First-principles data

Formula  Symmetry  Theory  Average P-site bond length (4 nearest neighbors) [angstrom]
In3AlGaN2P3  Cm  DFT (PBE)  2.486
monoclinic Al5GaP6  Cm  DFT (PBEsol)  2.367
monoclinic Al3Ga2InP6  Cm  DFT (PBEsol)  2.394
monoclinic AlGa5PSb5  Cm  DFT (PBE)  2.488
monoclinic In8N7P  Cm  DFT (PBE)  2.462